With r2SCAN+rVV10, we obtain for the (041) surface of In5SnSb3Te [C2221] a surface energy σ of 0.58 J/m^2.
With r²SCAN, we obtain for a GaSr2N(210) slab [Pnma] a surface energy σ of 0.64 J/m^2.
With r²SCAN, we obtain for a Ga2Sc3Ge3(211) slab [I4cm] a surface energy σ of 1.03 J/m^2.
Calculations on a BeAg2SiO4(101) slab [I-4] (same facet, different termination) with r²SCAN (remark: may be polar) yield a surface energy σ of 0.90 J/m^2.
With r²SCAN, we obtain for the (201) surface of Y2ZnS4 [Pnma] a surface energy σ of 0.72 J/m^2.
Calculations on a CdPb2Br6(11-22) slab [P-31m] with r2SCAN+rVV10 (remark: perhaps lowered by a distortion) yield a surface energy σ of 0.22 J/m^2.
With RPBE, we obtain for a δ-SnAu(11-22) slab a surface energy σ of 0.42 J/m^2.
Calculations on the (010) surface of Y2Pd4Zn3 [Cmce] with r²SCAN yield a surface energy σ of 1.34 J/m^2.
Calculations on a Nb2B3(010) slab [Cmcm] with r²SCAN yield a surface energy σ of 3.08 J/m^2.
Calculations on an In5AgS8(111) slab [Pmma] with r²SCAN yield a surface energy σ of 0.47 J/m^2.
With r²SCAN, we obtain for a (10-11)-oriented surface of TiAs (titanium monoarsenide) [P63/mmc] a surface energy σ of 1.31 J/m^2.
With r2SCAN+rVV10, we obtain for a B82-AlZr2(10-12) slab a surface energy σ of 2.04 J/m^2.
With r²SCAN, we obtain for the (120) surface of HoGaO3 [Pnma] a surface energy σ of 1.60 J/m^2.
Calculations on a Cu2GeTeS2(010) slab [Imm2] with r²SCAN yield a surface energy σ of 0.40 J/m^2.
Calculations on a NiAs-type cobalt monoarsenide(10-11) slab with r²SCAN yield a surface energy σ of 1.19 J/m^2.
Calculations on the (210) surface of Nb3Si [I-4] with r²SCAN (remark: perhaps lowered by a distortion) yield a surface energy σ of 2.32 J/m^2.
Calculations on the (010) surface of K4Sn3Se8 [Ccce] with r2SCAN+rVV10 yield a surface energy σ of 0.34 J/m^2.
Calculations on a sulvanite-type copper vanadium telluride(100) slab [P-43m] with r²SCAN yield a surface energy σ of 0.43 J/m^2.
With r²SCAN, we obtain for a sulvanite-type copper tantalum selenide(311) slab (remark: may be polar) a surface energy σ of 0.63 J/m^2.
Calculations on an AlTi6Sb(210) slab [Pm-3] with GGA-PBEsol yield a surface energy σ of 1.92 J/m^2.
With r²SCAN, we obtain for an A15 columbium(321) slab a surface energy σ of 2.26 J/m^2. As measured, Nb (Im-3m) has a mean surface energy of 2.1 J/m² (high temperature, near melting point).
With r²SCAN, we obtain for an Al2ZnZr(111) slab [P4/mmm] a surface energy σ of 1.70 J/m^2.
With r2SCAN+rVV10, we obtain for a (10-14)-oriented surface of MoF3 (molybdenum(III) fluoride) [R-3c] a surface energy σ of 1.30 J/m^2.
With r²SCAN, we obtain for a stannite-type SnCdCu2Te4(110) slab (remark: may be polar) a surface energy σ of 0.38 J/m^2.
With r²SCAN, we obtain for an IrPtO4(110) slab [Cmmm] a surface energy σ of 1.64 J/m^2.
With r2SCAN+rVV10, we obtain for a XeF7I(103) slab [I4/m] a surface energy σ of 0.20 J/m^2.
With r²SCAN, we obtain for an AlHf3C(010) slab [Cmcm] a surface energy σ of 2.09 J/m^2.
Calculations on the (010) surface of CrZr3(P2O7)4 [P1] with r²SCAN yield a surface energy σ of 0.84 J/m^2.
Calculations on an Os2KO6(110) slab [P-1] with r2SCAN+rVV10 yield a surface energy σ of 0.99 J/m^2.
Calculations on an Al16Fe3Y4(011) slab [Pm] with r²SCAN yield a surface energy σ of 1.39 J/m^2.
With r²SCAN, we obtain for the (012) surface of SrP2O6 [P21/c] (remark: perhaps lowered by a distortion) a surface energy σ of 0.59 J/m^2.
Calculations on the (100) surface of Ru2P [Pnma] with r²SCAN yield a surface energy σ of 2.16 J/m^2.